Calculated properties

r²SCAN+rVV10 predicts that AuBr24Cl12Sr12Tl11 (Imm2) (remark: with spin-orbit coupling) has an energy above the convex hull of competing phases of 72 meV/atom. DFT-r2SCAN gives the (110) AgAl3Au2Ti3 surface (Cmcm) a surface energy γ of 1.3 J/m2. r²SCAN+rVV10 predicts that Hg10MgS8TcTe4 (P1) has a B0 of 51 GPa. DFT-r2SCAN predicts that the (01-16) Ga2N2Ti3 surface (P-3m1) has a surface energy γ of 1.4 J/m2. In the lab, GaPt (P213) shows a band gap of 0 eV (B20, a metal, no gap). DFT-PBEsol gives B20 GaPt a theoretical bandgap of 0.0 eV. r²SCAN+rVV10 gives O22P6PbSb2 (R-3) a B0 of 58 GPa. DFT-r2SCAN predicts that Al4CoNi3 (Im-3m) has a magnetic moment per atom of 0.2 μB per atom. G₀W₀@r²SCAN gives TlIn2Ga2O6(AsO4) (P-1) a bandgap calculated with G0W0 of 3.23 eV. DFT-HSE06 gives Ca5Ga18La6O6PdS36 (P1) a ΔHf of -1.5 eV/atom. r²SCAN+rVV10 predicts that Sr4Al6O12S (I-43m) has a mean atomic volume of 17 Å³/atom. DFT-r2SCAN predicts that a neutral germanium monovacancy (V_{Ge}) in zircon-type thorium germanate (Ge-rich regime) has a defect formation energy of 9.9 eV. r²SCAN+rVV10 predicts that the (100) Al5Ga4Sb9 surface (I-4m2) has a surface energy γ of 0.7 J/m2. DFT-HSE06 predicts that Mg16GeTe18 (P3) has a theoretical bandgap of 1.7 eV. DFT-r2SCAN gives the (10-12) surface of La2NS (P63/mmc) a surface energy γ of 0.9 J/m2. DFT-r2SCAN gives the (0001) Hf2N4SrTi surface (R-3m) a surface energy γ of 1.1 J/m2. r²SCAN+rVV10 predicts that GeS36Sc5Ta18 (P321) has a ΔHf of -1.5 eV/atom.